* crystalline MoTa on amorphous HfSiO4 with 7 O/nm² between them: DFT (r2SCAN) (remark: a learned potential made the glass) vacuum work function of the separated metal slab 5.000 eV, unrelaxed interfacial separation energy per unit area 1.313 J/m2
* crystalline Ta on an amorphous ZrO2 substrate, with 7 interfacial O atoms per nm²: DFT (r2SCAN) (remark: a learned potential made the glass) vacuum work function of the separated metal slab 5.073 eV, unrelaxed interfacial separation energy per unit area 2.785 J/m2
* crystalline HfAlN2 on amorphous ZrO2 with 7 O/nm² between them: DFT (r2SCAN) (remark: a learned potential made the glass) vacuum work function of the separated metal slab 5.962 eV
* Mo3Ru on an amorphous HfO2 substrate: DFT (r2SCAN) (remark: a learned potential made the glass) vacuum work function of the separated metal slab 4.102 eV, unrelaxed interfacial separation energy per unit area 2.635 J/m2
* crystalline TiC on an amorphous Al2O3 substrate, with 2 interfacial O atoms per nm²: DFT (r2SCAN) (remark: a learned potential made the glass) vacuum work function of the separated metal slab 4.613 eV, unrelaxed interfacial separation energy per unit area 3.289 J/m2
* crystalline Ti3Au on an amorphous ZrO2 substrate, with 4.5 interfacial O atoms per nm²: DFT (r2SCAN) (remark: a learned potential made the glass) vacuum work function of the separated metal slab 4.102 eV, unrelaxed interfacial separation energy per unit area 3.789 J/m2
* Y3Al on an amorphous HfO2 substrate: DFT (r2SCAN) (remark: a learned potential made the glass) vacuum work function of the separated metal slab 3.003 eV
* crystalline Os3Cu on an amorphous HfO2 substrate, with 2 interfacial O atoms per nm²: DFT (r2SCAN) (remark: a learned potential made the glass) vacuum work function of the separated metal slab 5.580 eV, unrelaxed interfacial separation energy per unit area 1.724 J/m2
* Au3Al on amorphous ZrO2: DFT (r2SCAN) (remark: a learned potential made the glass) vacuum work function of the separated metal slab 4.512 eV, unrelaxed interfacial separation energy per unit area 1.594 J/m2
* crystalline TiWN2 on an amorphous HfSiO4 substrate: DFT (r2SCAN) (remark: a learned potential made the glass) vacuum work function of the separated metal slab 3.149 eV, unrelaxed interfacial separation energy per unit area 1.362 J/m2
* largely disordered AlLu on an amorphous Al2O3 substrate, with 4.5 interfacial O atoms per nm²: DFT (r2SCAN) (remark: a learned potential made the glass) vacuum work function of the separated metal slab 3.328 eV
* crystalline Mo3YN4 on an amorphous ZrO2 substrate: DFT (r2SCAN) (remark: a learned potential made the glass) vacuum work function of the separated metal slab 2.958 eV, unrelaxed interfacial separation energy per unit area 2.528 J/m2
* largely disordered BaNi on an amorphous ZrO2 substrate: DFT (r2SCAN) (remark: a learned potential made the glass) vacuum work function of the separated metal slab 2.478 eV, unrelaxed interfacial separation energy per unit area 3.081 J/m2
* crystalline Mg3Zr on an amorphous Al2O3 substrate, with 7 interfacial O atoms per nm²: DFT (r2SCAN) (remark: a learned potential made the glass) vacuum work function of the separated metal slab 3.465 eV, unrelaxed interfacial separation energy per unit area 2.925 J/m2
* crystalline Mo3TaN4 on amorphous Al2O3: DFT (r2SCAN) (remark: a learned potential made the glass) vacuum work function of the separated metal slab 3.559 eV, unrelaxed interfacial separation energy per unit area 1.528 J/m2
* Ni3W on an amorphous HfO2 substrate: DFT (r2SCAN) (remark: a learned potential made the glass) vacuum work function of the separated metal slab 4.429 eV, unrelaxed interfacial separation energy per unit area 2.046 J/m2
* crystalline NbTaN2 on an amorphous ZrO2 substrate: DFT (r2SCAN) (remark: a learned potential made the glass) vacuum work function of the separated metal slab 4.972 eV, unrelaxed interfacial separation energy per unit area 1.086 J/m2
* largely disordered Zr3Os on amorphous Al2O3 with 4.5 O/nm² between them: DFT (r2SCAN) (remark: a learned potential made the glass) vacuum work function of the separated metal slab 3.503 eV
* crystalline Zr3TaN4 on an amorphous ZrO2 substrate: DFT (r2SCAN) (remark: a learned potential made the glass) vacuum work function of the separated metal slab 2.514 eV, unrelaxed interfacial separation energy per unit area 2.571 J/m2
* crystalline AlW on an amorphous ZrO2 substrate: DFT (r2SCAN) (remark: a learned potential made the glass) vacuum work function of the separated metal slab 4.127 eV, unrelaxed interfacial separation energy per unit area 3.076 J/m2
* Co3Mg on an amorphous HfO2 substrate: DFT (r2SCAN) (remark: a learned potential made the glass) vacuum work function of the separated metal slab 3.450 eV, unrelaxed interfacial separation energy per unit area 2.541 J/m2
* largely disordered PbRu on an amorphous HfO2 substrate, with 7 interfacial O atoms per nm²: DFT (r2SCAN) (remark: a learned potential made the glass) vacuum work function of the separated metal slab 4.253 eV
* largely disordered La on amorphous HfSiO4: DFT (r2SCAN) (remark: a learned potential made the glass) vacuum work function of the separated metal slab 2.706 eV, unrelaxed interfacial separation energy per unit area 2.938 J/m2
* crystalline MoAlC2 on an amorphous HfSiO4 substrate, with 2 interfacial O atoms per nm²: DFT (r2SCAN) (remark: a learned potential made the glass) vacuum work function of the separated metal slab 4.758 eV, unrelaxed interfacial separation energy per unit area 1.744 J/m2